Crystal & Space group & Case & Theory & Remark & Result \\
\hline
Zr₃NbC₄ & Cmmm, no. 65 & - & r2SCAN+SOC & - & density of states within about 0.4 eV of the Fermi energy 0.225 states/eV per atom \\
Cd₂OS & Cm, no. 8 & (0 1 0) surface plane, 3.9 Å thick film & r2SCAN+D3(BJ) & - & VBM depth below vacuum 6.29 eV \\
SrRh2 & P63/mmc & (10-10) surface, 9.3 Å film & r2SCAN-L & - & vacuum work function 2.52 eV \\
La₂Ni₃IrGe₄ & Cmm2, no. 35 & In_Ge (next to 2 Ir and 2 Ni), 1 out of 12 & BEEF-vdW & doubtful: it includes the strain energy of another functional's geometry & energy of substitution 0.84 eV \\
VTaC₂ & C2/m, no. 12 & (1 0 0) surface plane, 6.5 Å thick film & HSE06 & - & density of states within about 0.2 eV of the Fermi energy 0.297 states/eV per atom \\
Sr₂TeH₂ & I4/mmm, no. 139 & - & r2SCAN & - & cell length a 4.170 Å; unit cell dimension c 13.03 Å \\
Mn₂Pd₅Sb & Pbam, no. 55 & neutral V_Sb, 32-site supercell & r2SCAN & - & density of states within about 0.4 eV of the Fermi energy 0.291 states/eV per atom; cell spin magnetic moment 0.000 Bohr magnetons; maximum site-projected spin moment 4.229 Bohr magnetons \\
Y3Ir2Pd & Cmmm & neutral Pd-on-Y antisite (8-fold site), 24-atom cell & v2-sregTM & - & density of states within about 0.4 eV of the Fermi energy 0.471 states/eV per atom \\
Ru3CoAl4 & P4/mmm & Ni substituting for Co, 1 in 4 & optB86b-vdW & - & density of states within about 0.4 eV of the Fermi energy 0.679 states/eV per atom \\
NbCo₄Al₅ & P4/mmm, no. 123 & (1 1 0) surface plane, 6.0 Å thick film & MACE-MPA-0 (machine-learned potential) & - & surface formation energy 2.00 J/m2 \\
epsilon-InSe & P-6m2, no. 187 & P_Se (site 1 of 2), 1 out of 16 & HSE06 & doubtful & cell spin magnetic moment 0.500 Bohr magnetons; maximum site-projected spin moment 0.117 Bohr magnetons \\
SbTeCl & P3m1, no. 156 & neutral Te_Cl, 27-site supercell & HSE06+D3(BJ) & - & calculated width of the largest electronic gap close to EF 0.643 eV; calculated highest occupied to lowest unoccupied eigenvalue gap 0.000 eV; cell spin magnetic moment 1 Bohr magnetons; maximum site-projected spin moment 0.314 Bohr magnetons \\
La₂Rh₃Zn & R-3m, no. 166 & - & LDA & - & density of states within about 0.4 eV of the Fermi energy 0.477 states/eV per atom \\
Rb₂NaRuF₆ & Fm-3m, no. 225 & - & r2SCAN & - & ΔEf -2.64 eV atom⁻¹ \\
SrY₃Pd₄ & Cm, no. 8 & - & r2SCAN & - & ΔEf -0.82 eV atom⁻¹ \\
α-cristobalite BeF2 & P41212 & - & HSE06 & - & cell length a 4.843 Å; unit cell dimension c 6.687 Å \\